Calculated properties

| Crystal | Space group | System | Functional | Remark | Nb-C bond length (most elongated bond of this type) under a tensile strain of 27.5% [Å] | Nb-C bond length (most elongated bond of this type) under a tensile strain of 30% [Å] | Nb-C bond length (most elongated bond of this type) under a tensile strain of 32.5% [Å] | Nb-C bond length (most elongated bond of this type) under a tensile strain of 35% [Å] | Nb-C bond length (most elongated bond of this type) under a tensile strain of 37.5% [Å] | Nb-C bond length (most elongated bond of this type) under a tensile strain of 40% [Å] |
|---|---|---|---|---|---|---|---|---|---|---|
| niobium carbide (NbC) | Fm-3m, #225 | tensile loading in the [111] direction, uniaxial stress state | r²SCAN | past the first instability in r2SCAN | 2.393 | 2.409 | 2.423 | 2.438 | 2.453 | 2.465 |